CsCl-type LiAg [Pm-3m] by DFT-PBEsol => unit-cell edge length a 3.109 Å, density 6.342 g/cm3, mean NN distance 2.693 Å, minimum first-shell distance around Ag 2.693 Å, maximum first-shell bond length around silver 2.693 Å; vs measured: a = 3.169 Å (CsCl type), density 5.99 g/cm³ (CsCl type)
NbN [Fm-3m] by DFT-PBE => unit-cell edge length a 4.421 Å, density 8.219 g/cm3, mean NN distance 2.210 Å, shortest interatomic distance involving Nb 2.210 Å; vs measured: a = 4.375 Å (B1), density 8.43 g/cm³ (B1 (NaCl))
orthorhombic Mg1 O4 Sn1 Zn1 [Imma, orthorhombic], +0.8% biaxial strain in the (001) plane by DFT-PBEsol => unit-cell edge length a 6.130 Å, lattice parameter b 6.158 Å, c-axis lattice parameter 8.513 Å, density 5.629 g/cm3, mean NN distance 2.011 Å, minimum first-shell distance around Zn 2.096 Å
CuPt-ordered In2PAs [R3m], -1% biaxial strain in the (0001) plane by DFT-PBEsol => unit-cell edge length a 4.181 Å, c-axis lattice parameter 20.82 Å, density 5.304 g/cm3, mean NN distance 2.557 Å, minimum first-shell distance around In 2.541 Å, maximum first-shell bond length around indium 2.624 Å